r2SCAN-D4//ωB97X-D3(BJ) predicts that the gas-phase dissociative electron attachment e⁻ + CoCp(OH2) → Co(OH2) + Cp⁻ (remark: not checked against measurements) has a thermochemical threshold energy at 0 K of 1.63 eV.

r2SCAN+rVV10 predicts that the reaction O-H* + SiHCl3 → O-SiCl3* + H2 (first ligand exchange) on α-cristobalite SiO2(101) with a single-silanol density of 4.9 nm⁻² (1.63 nm² cell) has a highest occupied level of the slab (after the step, with any gaseous product gone, relative to vacuum) of -8.18 eV, a lowest unoccupied level of the slab (after the step, with any gaseous product gone, relative to vacuum) of -1.52 eV and a change in the cell's outward dipole (after the step, with any gaseous product gone, from the surface before the step) of 0.07 e Å.

r2SCAN+rVV10 gives polar orthorhombic (Pca21) Hf0.5Zr0.5O2 with Gd on 6.25% of the cation sites and compensating vacancies on 1.56% of the O sites (clamped to the polar phase's (001) plane at +1% biaxial strain, in its own lowest orientation, one quasi-random Hf15Zr15Gd2O63 cell) a volume per cation site of 34.21 Å³ and a mean in-plane stress (positive if tensile) of 2.3 GPa.

r2SCAN-D4//ωB97X-D3(BJ) gives an intermediate formed when AlCl3 undergoes gas-phase ligand exchange with Al(CH3)3 to yield Al(CH3)Cl2 and Al(CH3)2Cl (singlet, with both the old and the new bonds) (remark: not checked against measurements) an enthalpy at 298 K relative to the separated reactants of -129.9 kJ/mol.

ωB97M-V/SMD//B3LYP-D4 gives the third intermediate in the aqueous cleavage of the Si-N bond of Si(NH2)2F-NHSiH3 (a cluster model of silicon nitride) by acid hydrolysis with H3O⁺ (2 further explicit waters, etchant at 1 mol/L, associative path; at this point: adduct) a Si-N Wiberg bond order (bond to the leaving group) of 0.69, an intrinsic atomic orbital charge on the central Si of 1.82 e and an intrinsic atomic orbital charge on the leaving N of -1.20 e.

ωB97M-V/SMD//B3LYP-D4 with 12 explicit outer waters predicts that the aqueous half-reaction [V(OH)(H2O)5]²⁺ + H⁺ + e⁻ ⇌ [V(H2O)6]²⁺ (remark: the method's mean absolute error on like measurements is 0.19 V) has a standard reduction potential vs SHE of 0.03 V.

LAK on r2SCAN geometries gives an O atom (bonded to 1 In, 2 Ga and 1 Zn; 3.75 Å from the defect) at interstitial H (charge -1; as H on metal; nearest metals Zn at 1.6 Å, Ga at 2.6 Å, Ga at 2.7 Å, Ga at 3.1 Å and Ga at 3.1 Å) in In-Ga-Zn oxide (amorphous, 2:3:1 metal atomic ratio) (remark: such values missed their lab check; a learned potential made the glass; usually not the lowest form at this charge; the sign means little, as η is near 1) a quadrupole coupling C_Q of ¹⁷O of -3.14 MHz.

transition-state theory on r2SCAN+rVV10 (no better than guessing on published processes) gives the initial uptake of (1-ethyl-1,4-cyclohexadiene)(ethylbenzene)ruthenium after the inhibitor acetylacetone (enol) (100 Pa; a layer with a one-molecule gap in each cell wherever it stays) on uncovered Ru(0001) compared with a SiOCH surrogate, methylated amorphous SiO2 carrying 2.8 Si-bound CH3 and 1.4 OH per nm² (precursor at 10 Pa) (remark: this method missed its lab check on sticking probabilities; first steps on ideal surfaces, not a film's selectivity; one patch of a glass that a learned potential made; the limits are for a further step that takes 1 s or no time; the slab may have a lower form; this approach missed its lab check on selectivity; uptake on Ru(0001) is rough; uptake on SiOCH may be too low) a lower limit of log10 of the uptake rate on Ru(0001) over that on SiOCH (150 °C) of -4.9, a lower limit of log10 of the uptake rate on Ru(0001) over that on SiOCH (250 °C) of -3.5, a lower limit of log10 of the uptake rate on Ru(0001) over that on SiOCH (350 °C) of -2.6, a upper limit of log10 of the uptake rate on Ru(0001) over that on SiOCH (150 °C) of -2.8, a upper limit of log10 of the uptake rate on Ru(0001) over that on SiOCH (250 °C) of 0.6 and a upper limit of log10 of the uptake rate on Ru(0001) over that on SiOCH (350 °C) of 2.2.

rev-vdW-DF2 gives an adlayer of atomic O on Si-terminated PtSi(011) (axes b < a < c) (1.58 nm² cell) (remark: not checked against measurements; the surface itself rearranges; lies above a mixture of thinner and denser layers in rev-vdW-DF2; may be far too high, as forms that rebuild the surface were set aside) a mean formation energy per adsorbate (10.1 per nm², against O2(g)) of -2.80 eV.

RPBE gives a lone Cu adatom on the Si-alloyed W(110) surface, with Si in 25% of top-layer sites (remark: not checked against measurements; the added element's arrangement is assumed) a hopping diffusion barrier in the easiest direction of 0.405 eV and a barrier for exchange with a surface atom of 0.487 eV.

transition-state theory on ωB97M(2)//PBE0-D3(BJ) predicts that the gas-phase reaction TaF4(NiPr2) → TaHF4 + iPrN=CMe2 (remark: not checked against measurements; the saddle lies below the separated products) has a log10 of the high-pressure rate constant in s⁻¹ (200 °C) of -6.2, a log10 of the high-pressure rate constant in s⁻¹ (300 °C) of -2.8 and a log10 of the high-pressure rate constant in s⁻¹ (400 °C) of -0.4.

transition-state theory on rev-vdW-DF2//r2SCAN+rVV10 predicts that the reaction MoCl5 → MoCl4* + Cl* on clean molybdenum (110) surface (1.12 nm² cell, gas at 10 Pa) (remark: this method missed its lab check on sticking probabilities; a lower, reacted state exists; an upper limit; its electronic state is in doubt; no saddle was found) has a log10 of the net rate per site in s⁻¹, ignoring competing reactions (150 °C) of 4.2, a log10 of the net rate per site in s⁻¹, ignoring competing reactions (250 °C) of 4.1, a log10 of the net rate per site in s⁻¹, ignoring competing reactions (350 °C) of 4.1 and a log10 of the net rate per site in s⁻¹, ignoring competing reactions (450 °C) of 4.1.